Computed values

r2SCAN+rVV10 predicts that ZrSe₃ (P2₁/m) (remark: without LO-TO splitting) has a highest optical phonon frequency at Γ of 302 1/cm. In the lab, it shows a highest zone-centre phonon of 302 cm⁻¹ (298 K, Ag mode, Raman).

HSE06 predicts that KInGeTe4 (I222) has a calculated electronic band gap of 0.94 eV.

r²SCAN gives KBC₇ (P6̄m2) a mass per unit volume of 1.89 g/cm³, a formation energy ΔE_cp relative to the most competing phases of -58 meV/atom and an atomization energy per atom of 6.83 eV/atom.

r²SCAN predicts that Nb₂Ir₂SnSb (P4̄m2) has an average volume per atom of 20.0 Å³/atom.

PBE gives CeTi₂Si₂ (I4/mmm) an average volume per atom of 18.8 Å³/atom.

r²SCAN gives NaAs (P2₁2₁2₁) a static dielectric constant ε_0 of 13.9.

r²SCAN predicts that YZrSb (I4/mmm) has an average volume per atom of 25.4 Å³/atom.

r²SCAN predicts that YCoBN (P4/nmm) has an average volume per atom of 11.2 Å³/atom.